| Crystal | Space group | Method | ΔE_f [eV per atom] |
|---|---|---|---|
| LaAlSe2 (lanthanum aluminum selenide) | Pm | r2SCAN | -1.6 |
| SrNi4P3 (strontium nickel phosphide) | P4/mmm | r2SCAN | -0.7 |